compound, symmetry, theory, result
As1 Na1 Sn1, "P6_3mc, #186", r2SCAN+rVV10, formation energy from the elements -0.40 eV atom⁻¹
Li2ICl, Fd-3m, HSE, theoretical bandgap 4.53 eV
Cl1 Cu1 Hg1 S1, "P2/m, #10", r2SCAN+D4, net magnetization 0.00 Bohr magnetons per atom
ThRu2Si2, I4/mmm, GGA-PBEsol, line resistivity at 8 nm linewidth and 300 K (square cross-section) 19.5 uOhm cm
lithium hydride, "P-6m2, #187", HSE, theoretical bandgap 2.72 eV
C2 O4 Ta1, "C2/m, #12", r2SCAN+rVV10, formation energy from the elements -1.72 eV atom⁻¹
Cl6 K1 Rb2 Sc1, "Fm-3m, #225", r2SCAN+rVV10, formation energy from the elements -2.41 eV atom⁻¹
Ta2VB4C, R-3m, r²SCAN, volumetric mass density 10.68 g/cc; cohesive energy per atom 7.34 eV atom⁻¹; N(E_F) 0.235 per eV per atom